Computed values

Zr-site Ta neighboring Zr-site Ca in monoclinic ZrO2 (charge -2, spin 1/2, about C1 symmetry, nucleus: Zr with 7 O at 1.98 to 2.34 Å, 3.9 Å from the atom with the most spin) was studied in r2SCAN on HSE06 geometries (remark: hardly checked against measurements for such a metal; the isotropic part is numerically unsure by about 3 MHz; the isotropic part lacks core polarization; in a test radical the isotropic part was over 25% off the all-electron value), where its isotropic hyperfine parameter a for zirconium-91 equals 7.46 MHz.

Hf-site Si neighboring O-site N in HfZrO4 in Pc, no. 7 (polar orthorhombic phase, Hf and Zr in alternate (001) planes, charge +2, spin 1/2, on the O site with 2 Hf and 2 Zr at a mean 2.19 Å, about C1 symmetry, nucleus: Zr with 6 O at 2.00 to 2.17 Å and 1 N at 2.39 Å, 2.39 Å from the atom with the most spin) was studied in r2SCAN on HSE06 geometries (remark: the isotropic part is numerically unsure by about 3 MHz; the isotropic part lacks core polarization; in a test radical the isotropic part was over 25% off the all-electron value), where its isotropic hyperfine parameter a for zirconium-91 equals 5.15 MHz.